Calculated properties

Q: What does MACE-MPA-0 (machine-learned potential) give for ZrTi5O6 in P-6?
A: The formation energy per atom is -2.50 eV atom⁻¹.